DFT results

Al1 Sc2 (space group #194), antisite disorder, long-range order parameter S = 0.76, with 1 fully ordered and 0 fully disordered
functional: GGA-PBEsol
typical Al–Al nearest-neighbor distance: 3.20 Å
typical nearest-neighbor distance from Al to Sc: 2.82 Å
typical Sc–Sc nearest-neighbor distance: 3.04 Å